Computed values

r2SCAN meta-GGA predicts that a defect pair of interstitial fluorine and a substitutional phosphorus impurity in diamond-cubic Ge (Fd-3m, #227) (at the measured lattice, charge 0) (remark: such values missed their lab check; one k-point can split like atoms by about 0.3 eV) has an initial-state Ge 2p binding-energy shift from the perfect crystal (mean over 3 atoms 6.2 Å from the defect's centre) of -0.16 eV.
r2SCAN meta-GGA predicts that silicon-site yttrium in zincblende SiGe (an ordered alloy, charge -1) (remark: such values missed their lab check; one k-point can split like atoms by about 0.3 eV) has an initial-state Ge 2p binding-energy shift from the perfect crystal (one atom 1.4 Å from the defect's centre) of -0.65 eV, an initial-state Ge 2p binding-energy shift from the perfect crystal (one atom 3.8 Å from the defect's centre) of -0.89 eV, an initial-state Ge 2p binding-energy shift from the perfect crystal (mean over 2 atoms 3.9 Å from the defect's centre, the lower in value of 2 sorts there) of -0.92 eV, an initial-state Ge 2p binding-energy shift from the perfect crystal (mean over 2 atoms 3.9 Å from the defect's centre, the higher in value of 2 sorts there) of -0.12 eV and an initial-state Ge 2p binding-energy shift from the perfect crystal (mean over 3 atoms 4.0 Å from the defect's centre) of -0.15 eV.